First-principles data

| Formula | Symmetry | System | Functional | E_vac − E_F [eV] |
|---|---|---|---|---|
| Y6GaSn2 | P-62m | (10-10) surface, 21.3 Å film | BEEF-vdW | 3.2 |
| Ta₃V₂C₅ | - | (100) thin film, t_film ≈ 9 Å, surface ∥ parent {211}_cubic, outermost Ta → Nb | r2SCAN | 4.0 |
| TaNi₃ | No. 194 | (101̄0) surface, film thickness 8.8 Å | PBEsol | 4.7 |
| VPtB | No. 63 | (001) surface, film thickness 10.2 Å | HSE06 | 4.6 |
| MnCoO4 | C2/m | sheet, 1 layer | rVV10 | 7.9 |
| BaPt4Si4 | I4/m | (100) surface, 8.4 Å film | r²SCAN+SOC | 4.2 |
| NiAgCu₃ | No. 160 | (112̄0) surface, film thickness 3.9 Å | PBEsol | 4.5 |
| Y₂Pt₆Si | No. 12 | (100) surface, film thickness 9.3 Å | PBEsol | 4.2 |
| Hf₆ZnSn₂ | - | (101̄0) thin film, thickness t ≈ 13 Å (ordered-cell indices), Sb substitution at the outermost Sn sites | r2SCAN | 3.9 |
| BaSrPt₂Ga₂ | No. 164 | (112̄0) surface, film thickness 8.7 Å | PBEsol | 3.3 |
| Sr₂NiCu | No. 194 | (101̄0) surface, film thickness 10.8 Å | HSE06 | 2.9 |
| ScZr2Co | - | (100) film, about 9 Å thick (on the ordered crystal's own axes), with Ir for the outermost Co | HSE06 | 3.6 |
| Be₆NiZn | No. 166 | (112̄0) surface, film thickness 7.3 Å | r2SCAN | 5.0 |
| Ti₂Al₅ | No. 12 | (100) surface, film thickness 17.0 Å | LDA | 4.0 |
| ScZrGe₄ | No. 38 | (010) surface, film thickness 5.7 Å | PBEsol | 4.3 |
| Fe4Ir | - | (110) film, about 9 Å thick ({310} on the underlying cubic axes) | PBEsol | 4.1 |